{"compound": "Ba2ScGaS5", "space_group": "Cmc2_1, #36", "system": "at a temperature of 600 K", "method": "r2SCAN+rVV10", "median velocity of phonons carrying heat along the worst-conducting direction [km s⁻¹]": 1.7, "median heat-carrier lifetime in the least thermally conductive direction [ps]": 11}
{"compound": "AuCrSe4", "space_group": "P2/m, #10", "system": "at a temperature of 600 K", "method": "DFT-r2SCAN", "κ-weighted median phonon group velocity for transport along the most conductive direction [km s⁻¹]": 1.7, "median lifetime of the phonons responsible for heat conduction along the easiest heat-flow direction [ps]": 15}
{"compound": "AgSbTeO6", "space_group": "P-31c, #163", "system": "at a temperature of 300 K", "method": "DFT-r2SCAN", "κ-weighted median phonon group velocity for transport along the most conductive direction [km s⁻¹]": 2.0, "median lifetime of the phonons responsible for heat conduction along the easiest heat-flow direction [ps]": 3.2}
{"compound": "MnAs2O6", "space_group": "P-31m, #162", "system": "at a temperature of 300 K", "method": "r2SCAN+U", "median velocity of phonons carrying heat along the worst-conducting direction [km s⁻¹]": 2.2, "median heat-carrier lifetime in the least thermally conductive direction [ps]": 12}
{"compound": "AuF2", "space_group": "Cmce, #64", "system": "at a temperature of 300 K", "method": "r2SCAN+rVV10", "κ-weighted median phonon group velocity for transport along the most conductive direction [km s⁻¹]": 1.7, "median lifetime of the phonons responsible for heat conduction along the easiest heat-flow direction [ps]": 3.7}
{"compound": "CsErZnSe3", "space_group": "Cmcm, #63", "system": "at a temperature of 300 K", "method": "r2SCAN+rVV10", "median velocity of phonons carrying heat along the worst-conducting direction [km s⁻¹]": 1.1, "median heat-carrier lifetime in the least thermally conductive direction [ps]": 16}
{"compound": "FeAs2O6", "space_group": "C2/m, #12", "system": "at a temperature of 300 K", "method": "r2SCAN+U", "κ-weighted median phonon group velocity for transport along the most conductive direction [km s⁻¹]": 3.2, "median lifetime of the phonons responsible for heat conduction along the easiest heat-flow direction [ps]": 11}
{"compound": "InGeAsS", "space_group": "P3m1", "system": "at 600 K", "method": "r2SCAN+rVV10", "median velocity of phonons carrying heat along the worst-conducting direction [km s⁻¹]": 0.89, "median heat-carrier lifetime in the least thermally conductive direction [ps]": 37}